Task: estimate the r2SCAN+rVV10 result for the (10-18) Ca1 La1 N1 Na3 surface [P3m1].
Answer: surface energy per unit area 0.54 J/m2

Task: estimate the r2SCAN result for the (1-20) surface of Cd2ZnGaSi2As5S [P1].
Answer: surface energy per unit area 0.55 J/m2

Task: estimate the r2SCAN result for the (01-18) C2 Mo2 Ti1 surface [R-3m].
Answer: surface energy per unit area 2.25 J/m2

Task: estimate the r2SCAN+U result for the (010) surface of LiNiAsO4 [Pnma] (remark: may be polar).
Answer: surface energy per unit area 1.20 J/m2

Task: estimate the r2SCAN+rVV10 result for the (40-3) surface of Nb2PdTe6 [C2/m].
Answer: surface energy per unit area 0.29 J/m2

Task: estimate the r2SCAN+rVV10 result for the (001) Ag1 Hg1 Rb1 Te2 surface [Pnma].
Answer: surface energy per unit area 0.32 J/m2

Q: What does r2SCAN+rVV10 give for the (0001) As1 Bi1 S1 Sn1 surface [R3m]?
A: The surface energy per unit area is 0.46 J/m2.

Task: estimate the r2SCAN result for the (100) Al1 Be2 Cu1 Te4 surface [I-4].
Answer: surface energy per unit area 0.92 J/m2

Task: estimate the r2SCAN result for the (10-12) surface of YAlTeO6 [P-31c].
Answer: surface energy per unit area 1.34 J/m2

Q: What does r2SCAN+rVV10 give for the (10-11) surface of ScS [P63/mmc]?
A: The surface energy per unit area is 1.35 J/m2.

Q: What does PBEsol give for the (100) Ba4 Cd1 O12 Sb3 surface [Im-3m]?
A: The surface energy per unit area is 0.84 J/m2.

Task: estimate the r2SCAN+rVV10 result for the (10-1) S8 Se1 Ta3 surface [P21/m].
Answer: surface energy per unit area 0.23 J/m2

Task: estimate the r2SCAN result for the (001) Co1 O4 Ta1 surface [P-421m] (no spin).
Answer: surface energy per unit area 1.67 J/m2

Q: What does r2SCAN+rVV10 give for the (001) Cd1 Cu2 S3 Se1 Si1 surface [Cm]?
A: The surface energy per unit area is 0.51 J/m2.

Task: estimate the r2SCAN+rVV10 result for the (2-1-16) ordered NaSn0.5Ge0.5I1.5Br1.5 surface [R3].
Answer: surface energy per unit area 0.19 J/m2

Task: estimate the r2SCAN result for the (101) Cu3 Gd2 Mn2 Ni5 surface [P2/m].
Answer: surface energy per unit area 1.65 J/m2

Q: What does r2SCAN give for the (111) Al3 Hf2 surface [Fdd2]?
A: The surface energy per unit area is 2.01 J/m2.

Task: estimate the r2SCAN+rVV10 result for the (201) Hg2 Po1 Se1 surface [Cmmm].
Answer: surface energy per unit area 0.20 J/m2

Q: What does r2SCAN give for the (105) Be1 Pt4 S5 surface [P-4m2] (remark: may be polar)?
A: The surface energy per unit area is 1.03 J/m2.

Q: What does r2SCAN give for the (10-13) surface of Mg3As2I12 [P-3]?
A: The surface energy per unit area is 0.09 J/m2.

Task: estimate the r2SCAN result for the (100) Ba1 Ce1 O3 surface [Pnma].
Answer: surface energy per unit area 0.91 J/m2

Q: What does r2SCAN give for the (011) orthorhombic NiGe surface [Pnma] (no spin)?
A: The surface energy per unit area is 1.32 J/m2.

Q: What does r2SCAN give for the (120) ordered BeIn0.5Ga1.5SnAs4 surface [P2] (remark: may be polar)?
A: The surface energy per unit area is 0.79 J/m2.

Task: estimate the r2SCAN result for the (11-20) surface of K4Zn7Sn6Sb10 [R3m].
Answer: surface energy per unit area 0.45 J/m2

Task: estimate the r2SCAN result for the (001) Fe1 O4 Pr1 surface [Cmc21] (remark: may be polar).
Answer: surface energy per unit area 1.03 J/m2

Q: What does PBEsol give for the (11-22) surface of YBeAl [P-6m2]?
A: The surface energy per unit area is 1.41 J/m2.

Task: estimate the r2SCAN+rVV10 result for the (11-2) Cl24 Ge4 Pd1 Rb6 surface [C2/m].
Answer: surface energy per unit area 0.16 J/m2

Task: estimate the r2SCAN result for the (310) surface of MnGe3O8 [Immm].
Answer: surface energy per unit area 1.45 J/m2

Q: What does r2SCAN give for the (10-11) Ge2 Ti1 surface [P6222]?
A: The surface energy per unit area is 1.25 J/m2.

Task: estimate the r2SCAN result for the (211) Ag1 Se1 surface [Pa-3].
Answer: surface energy per unit area 0.38 J/m2

Task: estimate the r2SCAN result for the (0001) Cd3 In1 Mg3 surface [R3].
Answer: surface energy per unit area 0.47 J/m2

Q: What does r2SCAN+rVV10 give for the (01-11) Mo1 W5 surface [P-3m1]?
A: The surface energy per unit area is 4.11 J/m2.